[r2SCAN meta-GGA] Cs2KLi3Sb2 (R3m), temperature: 300: τ_4ph⁻¹/τ_tot⁻¹ for heat-carrying modes (r2SCAN-BTE, T = 300 K) = 19 %, Λ at κ_cum/κL = 0.5 (r2SCAN phonon BTE, 300 K) = 1.9 nm
[r2SCAN meta-GGA] tetragonal Pd₂BeS₃ (No. 119), temperature: 300: τ_4ph⁻¹/τ_tot⁻¹ for heat-carrying modes (r2SCAN-BTE, T = 300 K) = 9 %, Λ at κ_cum/κL = 0.5 (r2SCAN phonon BTE, 300 K) = 168.9 nm
[r2SCAN meta-GGA] trigonal LuLi₃As₂ (No. 164), temperature: 300: τ_4ph⁻¹/τ_tot⁻¹ for heat-carrying modes (r2SCAN-BTE, T = 300 K) = 11 %, Λ at κ_cum/κL = 0.5 (r2SCAN phonon BTE, 300 K) = 39.0 nm
[r2SCAN meta-GGA] lithium niobate-type TiMgO₃, temperature: 300: τ_4ph⁻¹/τ_tot⁻¹ for heat-carrying modes (r2SCAN-BTE, T = 300 K) = 4 %, Λ at κ_cum/κL = 0.5 (r2SCAN phonon BTE, 300 K) = 30.9 nm